Simulation summary

| formula | method | remark | reaction energy (each species adsorbed separately) [eV] |
|---|---|---|---|
| loss of one H atom from adsorbed CHCH$_2$CHC to the Ir(211) surface, leaving CCH$_2$CHC* and H* | rev-vdW-DF2 | not checked against measurements | -0.63 |
| dissociation of adsorbed cyclo[C(CH(CH$_3$)$_2$)CH(O)CHC(CH$_2$)CHCH] into cyclo[C(C(CH$_3$)$_2$)CH(O)CHC(CH$_2$)CHCH]* and H* on Ru(0001) | rev-vdW-DF2 | not checked against measurements | -0.04 |